DFT results

formula & symmetry & method & result \\
\hline
monoclinic Hg$_3$SbBr$_3$ & Pm & r²SCAN + SOC & valence spin splitting 10 meV; valence spin splitting coefficient α 0.75 eV Å; conduction spin splitting 8 meV; conduction spin splitting coefficient α 0.58 eV Å \\
BaSb2Se4 & Cmcm & r²SCAN + SOC & valence spin splitting 0.00 meV; valence spin splitting coefficient α 0.00 eV Å; conduction spin splitting 0.00 meV; conduction spin splitting coefficient α 0.00 eV Å \\
Rb3Ti3P7S25 & P63 & r²SCAN + SOC & valence spin splitting 0.00 meV; conduction spin splitting 0.00 meV \\
monoclinic In$_2$CaBa$_2$As$_4$ & C2/m & r²SCAN + SOC & valence spin splitting 0.00 meV; valence spin splitting coefficient α 0.00 eV Å; conduction spin splitting 0.00 meV; conduction spin splitting coefficient α 0.00 eV Å \\
cubic AlIrNbLi & F$\bar{4}$3m & r²SCAN + SOC & valence spin splitting 66 meV; conduction spin splitting 0.00 meV \\
monoclinic VOF$_3$ & Cm & r²SCAN + SOC & valence spin splitting 0.00 meV; conduction spin splitting 0.00 meV \\
tetragonal AgTl$_2$AsCl$_6$ & I4/m & r²SCAN + SOC & valence spin splitting 0.00 meV; valence spin splitting coefficient α 0.00 eV Å; conduction spin splitting 0.00 meV; conduction spin splitting coefficient α 0.00 eV Å \\
monoclinic C$_5$H$_6$AgNO$_3$ & P2$_1$/c & r²SCAN + SOC & valence spin splitting 0.00 meV; valence spin splitting coefficient α 0.00 eV Å; conduction spin splitting 0.00 meV; conduction spin splitting coefficient α 0.00 eV Å \\
monoclinic Li$_2$B$_2$Se$_5$ & C2/c & r²SCAN + SOC & valence spin splitting 0.00 meV; valence spin splitting coefficient α 0.00 eV Å; conduction spin splitting 0.00 meV; conduction spin splitting coefficient α 0.00 eV Å \\
monoclinic N$_2$S$_3$O$_2$ & C2/c & r²SCAN + SOC & valence spin splitting 0.00 meV; valence spin splitting coefficient α 0.00 eV Å; conduction spin splitting 0.00 meV; conduction spin splitting coefficient α 0.00 eV Å \\
Ruddlesden-Popper SnSr$_2$O$_4$ & I4/mmm & r²SCAN + SOC & valence spin splitting 0.00 meV; valence spin splitting coefficient α 0.00 eV Å; conduction spin splitting 0.00 meV; conduction spin splitting coefficient α 0.00 eV Å \\
triclinic C$_{20}$H$_{14}$ClNO$_3$ & P$\bar{1}$ & r²SCAN + SOC & valence spin splitting 0.00 meV; valence spin splitting coefficient α 0.00 eV Å; conduction spin splitting 0.00 meV; conduction spin splitting coefficient α 0.00 eV Å \\
monoclinic C$_{15}$H$_{13}$BrN$_2$O & P2$_1$ & r²SCAN + SOC & valence spin splitting 3 meV; conduction spin splitting 0.00 meV \\
hexagonal FrAs$_4$O$_6$Cl & P6/mmm & r²SCAN + SOC & valence spin splitting 0.00 meV; valence spin splitting coefficient α 0.00 eV Å; conduction spin splitting 0.00 meV; conduction spin splitting coefficient α 0.00 eV Å \\
tetragonal Fr$_4$O$_5$Te & I4 & r²SCAN + SOC & valence spin splitting 3 meV; conduction spin splitting 0.00 meV \\
triclinic C$_8$H$_{12}$Br$_2$N$_5$ORe & P$\bar{1}$ & r²SCAN + SOC & valence spin splitting 0.00 meV; valence spin splitting coefficient α 0.00 eV Å; conduction spin splitting 0.00 meV; conduction spin splitting coefficient α 0.00 eV Å \\
tetragonal HfZnN$_2$ & I$\bar{4}$2d & r²SCAN + SOC & valence spin splitting 100 meV; conduction spin splitting 10 meV; conduction spin splitting coefficient α 0.22 eV Å \\
orthorhombic C$_5$H$_5$Cs & Pnma & r²SCAN + SOC & valence spin splitting 0.00 meV; valence spin splitting coefficient α 0.00 eV Å; conduction spin splitting 0.00 meV; conduction spin splitting coefficient α 0.00 eV Å \\
monoclinic C$_{19}$H$_{18}$O & C2 & r²SCAN + SOC & valence spin splitting 0.00 meV; conduction spin splitting 0.00 meV \\
CaPbAc2O6 & P21/c & r²SCAN + SOC & valence spin splitting 0.00 meV; valence spin splitting coefficient α 0.00 eV Å; conduction spin splitting 0.00 meV; conduction spin splitting coefficient α 0.00 eV Å \\
tetragonal Sn$_2$PtFeTa$_2$ & I$\bar{4}$2d & r²SCAN + SOC & valence spin splitting 28 meV; valence spin splitting coefficient α 0.17 eV Å; conduction spin splitting 0.00 meV \\
trigonal SrTlLiF$_6$ & P312 & r²SCAN + SOC & valence spin splitting 12 meV; conduction spin splitting 0.00 meV \\
cubic Fr$_2$B$_{12}$H$_{12}$ & Fm$\bar{3}$ & r²SCAN + SOC & valence spin splitting 0.00 meV; valence spin splitting coefficient α 0.00 eV Å; conduction spin splitting 0.00 meV; conduction spin splitting coefficient α 0.00 eV Å \\
monoclinic AgBaBr$_3$ & C2/m & r²SCAN + SOC & valence spin splitting 0.00 meV; valence spin splitting coefficient α 0.00 eV Å; conduction spin splitting 0.00 meV; conduction spin splitting coefficient α 0.00 eV Å \\